Calculated properties

compound  space group  theory  C33 [GPa]  C44 [GPa]  Poisson's ratio from the Hill-averaged bulk and shear moduli  longitudinal sound speed in the polycrystalline material [km s⁻¹]  polycrystalline transverse sound velocity [km s⁻¹]  θ_D from elastic constants [K]
AgInSTe  R3m  HSE06  71.63  11.24  0.405  3.303  1.322  144.2